{"formula": "bare CoSi2(111), ending in a Si-Co-Si trilayer", "case": "Cl atom (bonded to Mo) of intact adsorbed MoCl5, coverage 0.91 per nm²", "xc": "r2SCAN+rVV10", "remark": "at best metastable, as a reacted form is lower", "interatomic distance between bonded Cl and Mo atoms [angstrom]": 2.34, "vertical offset Δz from the highest non-H atom of the pre-adsorption surface [angstrom]": 4.3}